Computed values

Formula & Space group & System & expt. & Method & Remark & Result \\
\hline
TiYAl2O6 & P4/mmm & at 20 GPa & - & r2SCAN meta-GGA & - & electronic density of states near the Fermi level (within about 0.2 eV) 0.125 states/eV per atom; spin polarization P close to the Fermi level 100 %; highest spin magnetic moment among all atomic sites 0.918 μB \\
tetragonal Ba2 Bi1 Nb1 O6 & P4/mmm & at 6 GPa & - & DFT-LDA & - & electronic density of states near the Fermi level (within about 0.2 eV) 0.136 states/eV per atom \\
TaAl & P4/mmm & +2% uniaxial strain along [001], other dimensions held & - & DFT (PBEsol) & doubtful & electronic density of states near the Fermi level (within about 0.2 eV) 0.346 states/eV per atom \\
monoclinic Mo2 N4 W1 Zr1 & P2/m & -2% biaxial strain in the (010) plane & - & DFT (PBE) & - & electronic density of states near the Fermi level (within about 0.2 eV) 0.441 states/eV per atom; strain energy 16.95 meV per atom; avg. in-plane stress (+ = tension) -13.25 GPa \\
trigonal ordered HfS$_{1.5}$Se$_{0.5}$ & P3m1 & - & - & PBE+D3(BJ) & doubtful & electronic density of states near the Fermi level (within about 0.2 eV) 0.114 states/eV per atom \\
cubic Ag1 Au3 & Pm-3m & on the lattice of CuAu3 & - & DFT (PBEsol) & doubtful & electronic density of states near the Fermi level (within about 0.2 eV) 0.243 states/eV per atom \\
hexagonal tungsten mononitride & P6$_3$/mmc & - & WN (phase not stated): Young's modulus = 390 GPa (single crystal) & DFT (PBE) & - & electronic density of states near the Fermi level (within about 0.2 eV) 0.633 states/eV per atom; mean carrier speed at the Fermi energy 4.657 10⁵ m/s; polycrystalline shear modulus in the Voigt-Reuss-Hill approximation 109.0 GPa; VRH-averaged elastic modulus E 297.5 GPa; ν$_H$ 0.364; v$_L$ (polycrystal) 5.635 km/s \\
Mg5In & R32 & - & - & PW91 & doubtful & electronic density of states near the Fermi level (within about 0.2 eV) 0.427 states/eV per atom \\
monoclinic Ge1 Ni1 Pt1 Si1 & Pm & - & - & WC & - & electronic density of states near the Fermi level (within about 0.2 eV) 0.357 states/eV per atom \\
tetragonal K1 La1 Se6 Ti2 & P4/mmm & on the lattice of KLaHf2Se6 & - & WC & - & electronic density of states near the Fermi level (within about 0.2 eV) 0.420 states/eV per atom \\
tetragonal titanium(I) fluoride & P4$_2$/mmc & at 10 GPa & - & DFT (PBE) & - & electronic density of states near the Fermi level (within about 0.2 eV) 0.992 states/eV per atom; mean carrier speed at the Fermi energy 2.649 10⁵ m/s \\
SrPbTiSnSe6 & F-43m & - & - & DFT-LDA & - & electronic density of states near the Fermi level (within about 0.2 eV) 0.543 states/eV per atom \\